Computed values

| Formula | Case | Functional | Remark | Peak absorption cross section at the oxygen K edge (1st peak out of 2) [Mb] | O K-edge absorption cross section at the 2nd of 2 peaks [Mb] |
|---|---|---|---|---|---|
| non-crystalline InGaZnO$_4$ formed by cooling at 3 kelvin per picosecond | O atom (neighbours Ga at 1.81 Å (which has 4 O), Zn at 1.97 Å (4 O), Zn at 2.04 Å (5 O)), defect-free, quenched sample 6, 1 eV broadening, energy scale calibrated to ZnO's measured peak | LAK with a full core hole on r2SCAN geometries | not checked against measurements; a learned potential made the glass | 0.97 | 0.61 |